Calculated properties

Q: What does r²SCAN give for the Y 3d XPS peak of Rh2YSi2 in I4/mmm, no. 139 (reference: yttrium, in space group 194)?
A: The XPS binding energy referenced to EF is 156.09 eV, the BE shift is 0.29 eV, the initial-state core-level shift is -0.06 eV and the final-state part of the XPS binding energy shift is 0.35 eV.

Q: What does r²SCAN give for the Sn 3d core level of D019 Fe3Sn in P63/mmc (reference: white tin, in space group 141)?
A: The XPS binding energy referenced to EF is 484.92 eV, the BE shift is 0.02 eV, the initial-state core-level shift is -0.12 eV and the final-state part of the XPS binding energy shift is 0.14 eV.

Task: estimate the r²SCAN result for the B 1s core level of AlB2-type MnB2 in P6/mmm (reference: ZrB2, in space group 191).
Answer: XPS binding energy referenced to EF 188.09 eV, BE shift 0.19 eV, initial-state core-level shift 0.28 eV and final-state part of the XPS binding energy shift -0.09 eV

Task: estimate the r²SCAN result for the Au 4f XPS peak of In2AuPd3Ca2 in P3m1, no. 156 (reference: gold, in space group 225).
Answer: XPS binding energy referenced to EF 84.53 eV, BE shift 0.53 eV, initial-state core-level shift 0.45 eV and final-state part of the XPS binding energy shift 0.07 eV

Task: estimate the r²SCAN result for the Sr 3d XPS peak of Mg2Sr11Si10 in C2/m, no. 12 (reference: strontium, in space group 225).
Answer: XPS binding energy referenced to EF 133.31 eV, BE shift -0.89 eV, initial-state core-level shift -1.04 eV and final-state part of the XPS binding energy shift 0.15 eV

Task: estimate the r²SCAN result for the C 1s XPS peak of Al3Hf3C5 in P6_3/mmc, no. 194 (reference: graphite, in space group 194).
Answer: XPS binding energy referenced to EF 282.16 eV, BE shift -2.24 eV, initial-state core-level shift -1.27 eV and final-state part of the XPS binding energy shift -0.97 eV

Q: What does r²SCAN give for the Cr 2p core level of Cr3PdN in P-4m2 (reference: chromium, in space group 229)?
A: The XPS binding energy referenced to EF is 573.25 eV, the BE shift is -1.01 eV, the initial-state core-level shift is -1.24 eV and the final-state part of the XPS binding energy shift is 0.23 eV.

Q: What does r²SCAN give for the Ni 2p core level of L10 NiCu in P4/mmm (reference: NiAl, in space group 221)?
A: The XPS binding energy referenced to EF is 851.71 eV, the BE shift is -1.09 eV, the initial-state core-level shift is -0.62 eV and the final-state part of the XPS binding energy shift is -0.47 eV.

Task: estimate the r²SCAN result for the B 1s XPS peak of Pd5B2 in C2/c, no. 15 (reference: ZrB2, in space group 191).
Answer: XPS binding energy referenced to EF 188.52 eV, BE shift 0.62 eV, initial-state core-level shift 1.08 eV and final-state part of the XPS binding energy shift -0.45 eV

Q: What does HSE give for the Sc 2p3/2 core level of Sc2MgGa2 in P4/mbm?
A: The XPS binding energy referenced to EF is 398.21 eV.

Task: estimate the HSE result for the Ca 2p3/2 XPS peak of Al9Ca2Ba in R-3m, no. 166.
Answer: XPS binding energy referenced to EF 344.73 eV

Task: estimate the r²SCAN result for the Co 2p core level of Co4N in Pm-3m (reference: CoTe2, in space group 164).
Answer: XPS binding energy referenced to EF 778.37 eV, BE shift 0.31 eV, initial-state core-level shift 0.95 eV and final-state part of the XPS binding energy shift -0.65 eV

Task: estimate the r²SCAN result for the Sr 3d XPS peak of Sc2Sr2Si2O in I4/mmm, no. 139 (reference: strontium, in space group 225).
Answer: XPS binding energy referenced to EF 133.29 eV, BE shift -0.91 eV, initial-state core-level shift -1.28 eV and final-state part of the XPS binding energy shift 0.37 eV

Q: What does HSE give for the Al 2p3/2 XPS peak of B20 AlPt in P2_13, no. 198 (remark: The crystal has few states at the Fermi level, so the lifted electron may raise that level in the supercell, and the energy with it. In r2SCAN such crystals' lines lay up to 0.8 eV above those with the electron taken out)?
A: The XPS binding energy referenced to EF is 72.98 eV.

Task: estimate the r²SCAN result for the Sn 3d XPS peak of Sn3PdBa in I4mm, no. 107 (reference: white tin, in space group 141).
Answer: XPS binding energy referenced to EF 484.87 eV, BE shift -0.03 eV, initial-state core-level shift -0.13 eV and final-state part of the XPS binding energy shift 0.10 eV

Task: estimate the r²SCAN result for the Ta 4f XPS peak of sigma-AlTa2 (reference: tantalum, in space group 229).
Answer: XPS binding energy referenced to EF 22.09 eV, BE shift 0.49 eV, initial-state core-level shift 0.42 eV and final-state part of the XPS binding energy shift 0.07 eV

Task: estimate the HSE result for the Si 2p3/2 core level of β-ZrSi in Cmcm.
Answer: XPS binding energy referenced to EF 99.23 eV

Q: What does HSE give for the B 1s XPS peak of AlB2-type NbB2?
A: The XPS binding energy referenced to EF is 188.83 eV.

Q: What does r²SCAN give for the Ni 2p core level of Ni3Al4 in Ia-3d (reference: NiAl, in space group 221)?
A: The XPS binding energy referenced to EF is 853.12 eV, the BE shift is 0.32 eV, the initial-state core-level shift is 0.30 eV and the final-state part of the XPS binding energy shift is 0.02 eV.

Task: estimate the r²SCAN result for the Ta 4f XPS peak of TaTi7C8 in Fm-3m, no. 225 (reference: tantalum, in space group 229).
Answer: XPS binding energy referenced to EF 23.05 eV, BE shift 1.45 eV, initial-state core-level shift 0.93 eV and final-state part of the XPS binding energy shift 0.52 eV

Q: What does r²SCAN give for the As 3d core level of TaAs in I41md (reference: arsenic, in space group 166)?
A: The XPS binding energy referenced to EF is 40.82 eV, the BE shift is -0.88 eV, the initial-state core-level shift is -0.95 eV and the final-state part of the XPS binding energy shift is 0.07 eV.

Task: estimate the HSE result for the B 1s core level of YB6 in Pm-3m.
Answer: XPS binding energy referenced to EF 188.02 eV

Q: What does r²SCAN give for the Sn 3d core level of Ta3Sn in Pm-3n (reference: white tin, in space group 141)?
A: The XPS binding energy referenced to EF is 484.51 eV, the BE shift is -0.39 eV, the initial-state core-level shift is -0.63 eV and the final-state part of the XPS binding energy shift is 0.24 eV.

Q: What does r²SCAN give for the B 1s XPS peak of Mn5SiB2 in I4/mcm, no. 140 (reference: ZrB2, in space group 191)?
A: The XPS binding energy referenced to EF is 187.53 eV, the BE shift is -0.37 eV, the initial-state core-level shift is -0.12 eV and the final-state part of the XPS binding energy shift is -0.25 eV.

Q: What does r²SCAN give for the Fe 2p XPS peak of Al8Fe4Sc in I4/mmm, no. 139 (reference: LaFePO, in space group 129)?
A: The XPS binding energy referenced to EF is 707.01 eV, the BE shift is 0.21 eV, the initial-state core-level shift is 0.20 eV and the final-state part of the XPS binding energy shift is 0.01 eV.

Q: What does r²SCAN give for the Nb 3d core level of Nb5GaSb2 in I4/mcm (reference: niobium, in space group 229)?
A: The XPS binding energy referenced to EF is 203.23 eV, the BE shift is 0.93 eV, the initial-state core-level shift is 1.01 eV and the final-state part of the XPS binding energy shift is -0.08 eV.

Q: What does HSE give for the Se 3d5/2 XPS peak of Sc3Se3S in I4_132, no. 214?
A: The XPS binding energy referenced to EF is 53.82 eV.

Q: What does r²SCAN give for the Al 2p core level of B2 RhAl in Pm-3m (reference: aluminium, in space group 225)?
A: The XPS binding energy referenced to EF is 73.08 eV, the BE shift is 0.38 eV, the initial-state core-level shift is -0.17 eV and the final-state part of the XPS binding energy shift is 0.55 eV.

Task: estimate the HSE result for the Al 2p3/2 core level of ScAgAl in P-6m2.
Answer: XPS binding energy referenced to EF 72.14 eV

Q: What does r²SCAN give for the V 2p XPS peak of GaV4C3 in P6_3/mmc, no. 194 (reference: vanadium, in space group 229)?
A: The XPS binding energy referenced to EF is 513.29 eV, the BE shift is 1.19 eV, the initial-state core-level shift is 1.18 eV and the final-state part of the XPS binding energy shift is 0.01 eV.

Task: estimate the r²SCAN result for the W 4f core level of WPt2 in Immm (reference: tungsten, in space group 229).
Answer: XPS binding energy referenced to EF 31.81 eV, BE shift 0.41 eV, initial-state core-level shift 0.74 eV and final-state part of the XPS binding energy shift -0.33 eV

Task: estimate the r²SCAN result for the Mn 2p XPS peak of L12-ordered IrMn3 (reference: ferromagnetic MnP, in space group 62).
Answer: XPS binding energy referenced to EF 638.92 eV, BE shift 0.22 eV, initial-state core-level shift -0.15 eV and final-state part of the XPS binding energy shift 0.37 eV